Relaxed structures from a DFT study of these cases:
- bulk wurtzite Zn0.67Mg0.33O; ordered alloy with zigzag chains of the rarer cation, stress-free
- bulk hcp Hf; stress-free
- a shorted capacitor of wurtzite Zn0.67Mg0.33O (0001) between Hf(0001) electrodes; 8 cation planes thick, ordered alloy with zigzag chains of the rarer cation, hcp Hf strained to fit the film, single domain

They can include metastable forms, forms that only their symmetry keeps from distorting, and reference structures, such as a clean host or a free molecule. Many lattices were held, and may come from another functional. Learned potentials proposed many of the starting structures, and made any amorphous part.

A periodic stack of film and electrode (12 Hf, 8 Mg, 24 O and 16 Zn atoms), relaxed in r2SCAN+rVV10 with its third lattice vector free:
60
Lattice="5.6074 0 0 -2.8037 4.8578 0 -0.054 -3.2112 30.0355" pbc="T T T"
Mg -0.115 0.201 0.075
O 2.84 1.584 1.862
O 0.028 3.222 1.868
O 0.041 -0.011 1.978
Mg 1.931 -0.024 2.52
Zn -0.923 1.643 2.538
Zn 1.894 3.187 2.496
O 1.892 -0.026 4.491
O -0.912 1.597 4.503
O 1.892 3.21 4.477
Mg 0.016 -0.031 5.087
Zn 2.824 1.599 5.118
Zn 0.03 3.213 5.118
O 0.036 -0.024 7.052
O 2.837 1.599 7.093
O 0.035 3.217 7.094
Mg 1.896 -0.02 7.672
Zn -0.895 1.586 7.704
Zn 1.909 3.227 7.71
O 1.867 -0.023 9.618
O -0.896 1.578 9.69
O 1.909 3.235 9.695
Zn 0.012 3.243 10.249
Mg 0.051 -0.02 10.335
Zn 2.817 1.567 10.252
O 2.788 1.53 12.224
O -0.014 3.277 12.221
O 0.078 -0.023 12.326
Zn -0.933 1.638 12.747
Zn 1.872 3.172 12.747
Mg 1.927 -0.028 13.071
O -1.025 1.654 14.695
O 1.779 3.174 14.696
O 1.768 -0.016 15.127
Mg -0.237 -0.015 15.251
Zn 2.903 1.895 15.701
Zn 0.1 2.931 15.7
Mg 1.898 -0.017 17.156
Zn 4.567 -1.713 17.826
Zn -1.022 1.687 17.827
O 1.861 -0.024 19.081
Hf -0.004 -0.026 19.979
Hf 2.746 1.589 20.045
Hf 2.745 -1.634 20.068
O 4.643 -1.633 21.323
O -0.981 1.587 21.321
Hf 0.871 -1.656 22.595
Hf 3.726 -0.014 22.593
Hf 0.879 1.614 22.59
Hf 2.776 1.618 25.025
Hf 2.774 -1.636 25.062
Hf -0.058 -0.01 25.052
O -1.02 1.621 26.345
O 4.671 -1.678 26.352
Hf 0.964 -1.505 27.69
Hf 3.78 -0.119 27.703
Hf 0.76 1.634 27.696
O 2.746 1.547 28.144
Zn 2.612 -1.685 29.888
Zn 0.156 -0.059 29.895
